Calculated properties

Compound, Space group, Theory, Remark, E_f [eV atom⁻¹]
ZrTa₂SiC₂, P6₃mc, r2SCAN-L, doubtful: it includes the strain energy of another functional's geometry, -0.68